Calculated properties

r2SCAN+rVV10 run on copper tantalum sulfide (CuTa4S8) (#2) finished: Vzz(Cu) = -2.55 ×10²¹ V/m², electric field gradient asymmetry η at the copper nucleus = 0.21, absolute value of eQV_zz/h at the copper nucleus = 13.6 MHz, highest Cu NQR frequency = 6.84 MHz
r2SCAN meta-GGA run on Ca-La-Ni compound CaLa2Ni9 (#160) finished: Vzz(Ca) = -0.03 ×10²¹ V/m²
r2SCAN meta-GGA run on Hf-Co-Ir compound Hf3Co2Ir (#123) finished: Vzz(Co) = 0.93 ×10²¹ V/m², electric field gradient asymmetry η at the cobalt nucleus = 0.00, absolute value of eQV_zz/h at the cobalt nucleus = 9.46 MHz, highest Co NQR frequency = 2.03 MHz
r2SCAN meta-GGA run on W-Pd-Ag compound WPd4Ag (#47) finished: Vzz(W) = 7.28 ×10²¹ V/m², electric field gradient asymmetry η at the tungsten nucleus = 0.82, Vzz(Ag) = 2.08 ×10²¹ V/m², electric field gradient asymmetry η at the silver nucleus = 0.82
r2SCAN+U run on BaCu(SO4)2 (#2) finished: Vzz(Ba) = 7.78 ×10²¹ V/m², electric field gradient asymmetry η at the barium nucleus = 0.20, absolute value of eQV_zz/h at the barium nucleus = 44.4 MHz, highest Ba NQR frequency = 22.4 MHz, Vzz(Cu) = -23.9 ×10²¹ V/m², electric field gradient asymmetry η at the copper nucleus = 0.11
r2SCAN meta-GGA run on lead manganese indium sulfide (PbMnIn4S8) (#160) finished: Vzz(Pb) = 15.9 ×10²¹ V/m², electric field gradient asymmetry η at the lead nucleus = 0.00, Vzz(Mn) = -0.33 ×10²¹ V/m², electric field gradient asymmetry η at the manganese nucleus = 0.00, absolute value of eQV_zz/h at the manganese nucleus = 2.61 MHz, highest Mn NQR frequency = 0.783 MHz
r2SCAN meta-GGA run on scandium protactinium sulfide (ScPaS3) (#63) finished: Vzz(Sc) = -0.56 ×10²¹ V/m², electric field gradient asymmetry η at the scandium nucleus = 0.17, absolute value of eQV_zz/h at the scandium nucleus = 2.95 MHz, highest Sc NQR frequency = 0.631 MHz
r2SCAN meta-GGA run on Pa2AsON (P3m1) finished: Vzz(As) = 1.04 ×10²¹ V/m², electric field gradient asymmetry η at the arsenic nucleus = 0.00, absolute value of eQV_zz/h at the arsenic nucleus = 7.82 MHz, highest As NQR frequency = 3.91 MHz, Vzz(O) = -0.25 ×10²¹ V/m², electric field gradient asymmetry η at the oxygen nucleus = 0.00
r2SCAN meta-GGA run on PtGeAs (#14) finished: Vzz(Ge) = 13.2 ×10²¹ V/m², electric field gradient asymmetry η at the germanium nucleus = 0.86, absolute value of eQV_zz/h at the germanium nucleus = 62.7 MHz, highest Ge NQR frequency = 9.80 MHz, Vzz(As) = 5.93 ×10²¹ V/m², electric field gradient asymmetry η at the arsenic nucleus = 0.71
r2SCAN meta-GGA run on Sc4CoZn3 (P4/mmm) finished: Vzz(Co) = 0.41 ×10²¹ V/m², electric field gradient asymmetry η at the cobalt nucleus = 0.00, absolute value of eQV_zz/h at the cobalt nucleus = 4.20 MHz, highest Co NQR frequency = 0.901 MHz
r2SCAN meta-GGA run on Ca-Mg-Pd compound Ca3Mg2Pd4 (#12) finished: Vzz(Mg) = 2.21 ×10²¹ V/m², electric field gradient asymmetry η at the magnesium nucleus = 0.57, absolute value of eQV_zz/h at the magnesium nucleus = 10.7 MHz, highest Mg NQR frequency = 3.03 MHz
r2SCAN meta-GGA run on K2NiFe(CN)6 (Fm-3m) finished: Vzz(K) = 0.00 ×10²¹ V/m², Vzz(Ni) = 0.00 ×10²¹ V/m², Vzz(Fe) = 0.00 ×10²¹ V/m², Vzz(C) = -6.01 ×10²¹ V/m², electric field gradient asymmetry η at the carbon nucleus = 0.00, Vzz(N) = -5.41 ×10²¹ V/m²